1. Ti₈Zn (I4/mmm): r2SCAN states at the Fermi level 0.78 per eV per atom
2. pyrochlore Dy₂Tc₂O₇: HSE06 (remark: 4f levels left out) calculated band gap 2.87 eV
3. Ti₄SiN₃ (P6₃/mmc): r2SCAN colour CIELAB (L*) 86, colour CIELAB (a*) -6, colour CIELAB (b*) 12, colour CIELAB (C*) 13
4. Hf2Mn3Ge (P63/mmc): r2SCAN states at Fermi level with spin-orbit coupling 0.47 per eV per atom
5. Rb2Ce2PuS6 (C2/m): r²SCAN+rVV10 formation energy -2.04 eV/atom
6. NiPt₆Ga (P4/mmm): r2SCAN largest spin moment within a sphere 1.23 μB
7. NaCaLaH6 (P3): r2SCAN hole mass (in the ab plane) 5.7 m_e, hole mass (along c) 0.95 m_e
8. La₂Pd₃PtIn₂ (P3m1): r2SCAN states at Fermi level with spin-orbit coupling 0.47 per eV per atom